First-principles data

1. silicon nitride (Si3N4) (space group P31c), α-Si3N4 structure type, [10-10] uniaxial tensile loading, transverse and shear stresses relaxed: r2SCAN initial modulus of elasticity 369 GPa
2. cobalt (Co) (space group Fm-3m), tensile axis ∥ [100], all other σij = 0: PBEsol initial modulus of elasticity 201 GPa
3. nickel monoaluminide (NiAl) (space group Pm-3m), tensile axis ∥ [221], all other σij = 0: r2SCAN initial modulus of elasticity 268 GPa
4. ZrAl3 (space group I4/mmm), D023 structure, in tension along [001], other stresses relaxed: r2SCAN initial modulus of elasticity 209 GPa